DFT results

Compound & System & Theory & Remark & Result \\
\hline
bare RuAl (110) substrate & surface Ru atom (bonded to 6 Al and 4 Ru, and to Al of the adsorbate; level with the adsorbate-free surface's top heavy atom) beside reacted AlCl3 (split into AlCl2 (on Ru) and Cl (on Al and Ru)), coverage 1.00 × 10¹⁴ cm⁻² & r2SCAN ΔSCF on r2SCAN+rVV10 geometries & its lab check passed, but had no case like this; its calibration, in a metal, may not carry over; other products may be lower & core-level Ru 3d5/2 binding energy (from the Fermi level, calibrated to one measured line) 278.72 eV \\
pristine Ru(0001) & surface Ru atom (bonded to 9 Ru, and to C and Si of the adsorbate; 0.2 Å above the adsorbate-free surface's top heavy atom) beside reacted SiMe3F (split into C2H6FSi (on Ru) and CH3 (on Ru)), coverage 0.99 × 10¹⁴ cm⁻² & r2SCAN ΔSCF on r2SCAN+rVV10 geometries & its lab check passed, but had no case like this; other products may be lower & core-level Ru 3d5/2 binding energy (from the Fermi level, calibrated to one measured line) 279.78 eV; core-level Ru 3d5/2 binding-energy shift (relative to the substrate's own line) -0.21 eV; initial-state part of the Ru 3d5/2 shift (relative to the substrate's own line) -0.26 eV; final-state (screening) part of the Ru 3d5/2 shift (relative to the substrate's own line) 0.05 eV \\